DFT results

LiSbS₂ in Pnma
functional: the RPA on parting layers (on PBEsol's orbitals, with r²SCAN+D4's spacing and relaxation)
exfoliation energy in the random phase approximation: 46.3 meV/Å²